compound, symmetry, theory, volume [Å³/atom]
AuIn intermetallic, P63/mmc, GGA-PBEsol, 21.9
Ta6OsRu intermetallic, C2/m, GGA-PBEsol, 16.5